First-principles data

| formula | case | theory | remark | result |
|---|---|---|---|---|
| amorphous GaZnO_x (Ga/Zn = 1/2) | O atom (neighbours Ga at 1.95 Å (which has 4 O), Zn at 1.99 Å (4 O), Zn at 2.14 Å (4 O), Zn at 2.15 Å (3 O); 2.77 Å from the defect) at an O vacancy holding one H (charge -1; as H on metal; the missing O was bonded to 2 Ga and 2 Zn; nearest metals Ga at 1.8 Å, Zn at 2.6 Å, Zn at 2.8 Å, Zn at 3.3 Å and Zn at 3.4 Å) | r²SCAN | such values missed their lab check; a learned potential made the glass; metals trap two of the electrons, and in HSE06 such forms are almost never as stable as charge +1; includes a lasting rearrangement of the glass | C_Q (e²qQ/h) of ¹⁷O -2.92 MHz; EFG tensor asymmetry 0.79 |
| a-InGaZnO₄ (low density, 4.75 g/cc) | O atom (bonded to 3 In at 2.04 to 2.13 Å) (the higher in coupling of 2 such), sample 4, generated by quenching, no defect introduced | r2SCAN with semicore states | such values missed their lab check; a learned potential made the glass | C_Q (e²qQ/h) of ¹⁷O 5.16 MHz |
| amorphous In-Ga-Zn-O (In:Ga:Zn = 1:1:2) | O atom (bonded to 2 In, 1 Ga and 1 Zn; 2.86 Å from the defect) at an O vacancy (charge 0; the missing O was bonded to 1 Ga and 2 Zn; nearest metals Ga at 1.5 Å, Zn at 1.6 Å, Zn at 1.7 Å, Zn at 3.2 Å and Ga at 3.3 Å) | LAK on r2SCAN geometries | such values missed their lab check; a learned potential made the glass | C_Q (e²qQ/h) of ¹⁷O 3.49 MHz |
| amorphous In-Ga-Zn-O (In:Ga:Zn = 2:2:1) | O atom (bonded to 2 In and 1 Ga; 3.18 Å from the defect) at interstitial H (charge +1; as a hydroxyl; nearest metals Zn at 2.4 Å, Zn at 2.4 Å, In at 2.7 Å, In at 3.4 Å and Ga at 3.5 Å) | r²SCAN | such values missed their lab check; a learned potential made the glass | C_Q (e²qQ/h) of ¹⁷O 4.47 MHz; EFG tensor asymmetry 0.06 |
| amorphous In-Ga-Zn oxide (In:Ga:Zn = 2:1:1) | O atom (bonded to 2 In and 1 Ga at 1.84 to 2.12 Å), defect-free, quenched sample 7 | HSE06 on r2SCAN geometries | such values missed their lab check; a learned potential made the glass | C_Q (e²qQ/h) of ¹⁷O 5.51 MHz |
| amorphous In-Ga-Zn oxide (In:Ga:Zn = 1:3:2) | O atom (bonded to 2 Ga and 1 Zn; 3.95 Å from the defect) at an O vacancy holding one H (charge -1; as H on metal; the missing O was bonded to 3 Ga; nearest metals Ga at 1.4 Å, In at 2.1 Å, Zn at 2.4 Å, Ga at 3.3 Å and Ga at 3.4 Å) | HSE06 on r2SCAN geometries | such values missed their lab check; a learned potential made the glass; metals trap two of the electrons, and in HSE06 such forms are almost never as stable as charge +1 | C_Q (e²qQ/h) of ¹⁷O 4.97 MHz |
| amorphous In-Ga-Zn oxide (In:Ga:Zn = 4:2:3) | O atom (bonded to 3 In and 1 Zn; 3.56 Å from the defect) at an O vacancy holding one H (charge -1; as H on metal; the missing O was bonded to 1 In, 1 Ga and 1 Zn; nearest metals Zn at 1.8 Å, In at 1.8 Å, In at 2.8 Å, In at 2.9 Å and Ga at 3.1 Å) | HSE06 on r2SCAN geometries | such values missed their lab check; a learned potential made the glass; metals trap two of the electrons, and in HSE06 such forms are almost never as stable as charge +1 | C_Q (e²qQ/h) of ¹⁷O -3.16 MHz |
| amorphous InZnO_x (In/Zn = 1/3) | O atom (bonded to 1 In and 3 Zn at 1.92 to 2.14 Å), sample 2, generated by quenching, no defect introduced | r²SCAN | such values missed their lab check; a learned potential made the glass | C_Q (e²qQ/h) of ¹⁷O -2.31 MHz; EFG tensor asymmetry 0.24 |